{"formula": "barium holmium tungsten oxide (Ba3Ho2WO9)", "sg": "#164", "xc": "r2SCAN", "valence-band separation Ev1 − Ev2 [eV]": 0.02}
{"formula": "strontium rhodium fluoride (SrRh2F11)", "sg": "#140", "xc": "r2SCAN", "net magnetic moment μ [μB per atom]": 0.21}
{"formula": "YMg3Cu8 intermetallic", "sg": "#160", "xc": "r2SCAN", "absorption cross section per unit volume of a small sphere in water from 400 to 700 nm [μm²/μm³]": 23, "absorption cross section per unit volume of a small sphere in water from 700 to 1350 nm [μm²/μm³]": 3.0}
{"formula": "Rb5Pu2O8(O2)2", "sg": "#2", "xc": "r2SCAN", "formation enthalpy [eV per atom]": -1.90}
{"formula": "calcium aluminum silicide (Ca2Al3Si4)", "sg": "#36", "xc": "r2SCAN", "unscreened Drude plasma frequency ħω_p [eV]": 3.85, "minimum unscreened ħω_p over polarizations [eV]": 2.52, "ħω of the lowest plasmon [eV]": 15.11, "plasmonic FOM (−Re ε/Im ε) at 633 nm": 0.18, "solar-weighted absorptance of an optically thick sample [%]": 34, "daylight transmission at 10 nm thickness [%]": 13}
{"formula": "NbIr5 intermetallic", "sg": "#65", "xc": "r2SCAN", "ħω_p [eV]": 5.58, "Fermi-surface rms average of vF [×10⁵ m/s]": 5.56, "interconnect figure of merit ρλ [×10⁻¹⁶ Ω m²]": 9.52, "ħω_p,min [eV]": 4.22, "max. plasma freq. [eV]": 6.49, "product of bulk resistivity and mean free path (ρ0λ) along the optimal axis [×10⁻¹⁶ Ω m²]": 7.31}
{"formula": "Y2Co3Ga5 intermetallic", "sg": "#72", "xc": "r2SCAN", "volume per atom [Å^3/atom]": 16.3}
{"formula": "lithium oxide (LiO3)", "sg": "#44", "xc": "r2SCAN shifted to the HSE06 gap", "na(589 nm)": 2.02, "nb(589 nm)": 2.20, "RI at 589 nm (along c)": 1.56}